First-principles data

TS2 of the aqueous Sc(OH)2(H2O)-NHSc(OH)2(H2O) + HF + H3O⁺ reaction (Sc–N cleavage, cluster model of ScN), 3 further explicit waters, etchant at 1 mol/L, its parts already together, a path on which the metal first binds the new group; at this point: Sc-N breaks and H transfer | ωB97M-V/SMD//B3LYP-D4 | Sc-N Wiberg bond order (bond to the leaving group): 0.15 | intrinsic atomic orbital charge on the central Sc: 1.44 e | intrinsic atomic orbital charge on the leaving N: -0.96 e